First-principles data

Task: estimate the r²SCAN, for the best-conducting or the mean polarisation result for MgZr5N6 (C2/m) (wavelength: 633, thickness: 10).
Answer: energy of the lowest plasmon for the best-conducting or the mean polarisation 2.73 eV

Task: estimate the r²SCAN, for the best-conducting or the mean polarisation result for ScTi2N3 (Immm) (wavelength: 633, thickness: 10).
Answer: energy of the lowest plasmon for the best-conducting or the mean polarisation 2.18 eV